Computed values

Within rVV10, a neutral boron-on-gallium antisite in trigonal GaB2NAs2 (P3m1) (54-atom supercell, referenced to the pure elements) (remark: doubtful: it includes the strain energy of another functional's geometry) is found to have a ΔEf of 1.20 eV.
Within SevenNet-0 (machine-learned potential), a neutral phosphorus-on-arsenic antisite (site 3 of 5) in monoclinic Al5In2P2As5 (Cm) (42-atom supercell, referenced to the pure elements) is found to have a ΔEf of -0.18 eV.
Neutral interstitial iridium in trigonal IrZrY (P31m) (27-atom supercell, referenced to the pure elements) was studied in PBEsol, where its ΔEf equals 1.13 eV.
The neutral phosphorus vacancy (site 2 of 3) in monoclinic Al2Ga6P3As5 (Pm) (32-atom supercell, referenced to the pure elements) was studied in r2SCAN+D3(BJ), where its ΔEf equals 3.90 eV.
Within PBEsol, a neutral Ir vacancy (10-fold site) in Y5Ir3 (Cc) (32-atom cell, Y-rich) is found to have a ΔEf of 0.69 eV.
A neutral arsenic-on-gallium antisite (next to 1 As and 3 Sb) in monoclinic Ga3In3AsSb5 (Cm) (36-atom supercell, referenced to the pure elements) was studied in r²SCAN, where its ΔEf equals 1.62 eV.
Within LDA, the neutral sodium vacancy (site 2 of 2) in monoclinic YNaO2 (C2/c) (32-atom supercell, referenced to the pure elements) (remark: doubtful: it includes the strain energy of another functional's geometry) is found to have a ΔEf of 4.36 eV.
Neutral carbon in an interstitial position in monoclinic Ag2Co2Ru5Nb3 (Pm) (24-atom supercell, referenced to the pure elements) was studied in PET-OMat-S (machine-learned potential), where its ΔEf equals 0.61 eV.
Neutral interstitial arsenic in triclinic GaIn3As3Sb (P1) (32-atom supercell, referenced to the pure elements) was studied in LDA (remark: doubtful: it includes the strain energy of another functional's geometry), where its ΔEf equals 1.58 eV.
A neutral silver-on-indium antisite (site 2 of 4) in trigonal In4Ag5Au3 (P3m1) (48-atom supercell, referenced to the pure elements) was studied in SevenNet-l3i5 (machine-learned potential), where its ΔEf equals -0.16 eV.
Within PBEsol, a neutral strontium-on-lanthanum antisite (site 2 of 3) in tetragonal Au4La3Sr (P4/mmm) (32-atom supercell, referenced to the pure elements) is found to have a ΔEf of -0.01 eV.
Within r2SCAN+SOC, a neutral rhodium-on-magnesium antisite in tetragonal Zn2Rh4TiMg (P4/mmm) (32-atom supercell, referenced to the pure elements) (remark: doubtful: it includes the strain energy of another functional's geometry) is found to have a ΔEf of 1.80 eV.
Within PBEsol, neutral copper in an interstitial position in orthorhombic Sn3Ge2Si3 (Pmm2) (32-atom supercell, referenced to the pure elements) is found to have a ΔEf of 1.20 eV.
A neutral Cu vacancy (next to 3 Al and 8 Cu) in Ru2Cu7Al3 (P3m1) (36-atom cell, from the pure elements) was studied in PBEsol, where its ΔEf equals 0.43 eV.
The neutral calcium vacancy in trigonal Mg2CaPAs (P3m1) (45-atom supercell, referenced to the pure elements) was studied in PET-OMat-S (machine-learned potential), where its ΔEf equals 4.35 eV.
Within SOGGA, the neutral lanthanum vacancy in tetragonal Cu4LaAsP2 (P4/nmm) (32-atom supercell, referenced to the pure elements) (remark: doubtful: it includes the strain energy of another functional's geometry) is found to have a ΔEf of 4.29 eV.